Calculated properties

compound, space group, system, theory, remark, E_vac − EF [eV], experimental value
MnP-type NiSi, Pnma, "(001) surface, 13.8 Å film", vdW-DF2, -, 4.95, NiSi (Pnma): work function 4.84 eV (approximate value)
Sc3S2, R-3m, "(11-20) surface, 5.3 Å slab", HISS, -, 2.94, -
VCo3, -, "film with its surfaces parallel to the (0001) planes, ~14 Å thick", PBEsol, doubtful, 5.15, -
Ti3Co2Ga3, P-62m, "(10-10) surface, 5.7 Å film", r2SCAN, -, 4.27, -
La6AlTe2, P-62m, "(10-10) surface, 14.9 Å slab", r2SCAN, -, 2.95, -
YAuSi, P-62m, "(10-10) surface, 6.0 Å slab", HSE12, -, 3.08, -
OsO2Cl2, -, "Se substitutional on Cl in a sheet, substituted fraction x = 1/8", PBEsol, doubtful, 6.63, -
RhZn2Ga, P63/mmc, "(0001) surface, 15.8 Å slab", r2SCAN+D3(BJ), -, 4.19, -